{"formula": "S-on-O substitution near the interface between an amorphous HfO2 overlayer and a MoS2 monolayer", "case": "5.5 Å into the amorphous HfO2 from interface 2, at a site bonded to 3 Hf", "xc": "r²SCAN+rVV10", "remark": "one site in one model; one charge is only metastable; not converged with the cell's size; its depth differs with its charge; the same calculation in HSE06 missed its lab check", "trap energy above the valence band of 1L MoS2, +2/+1 transition [eV]": 1.83}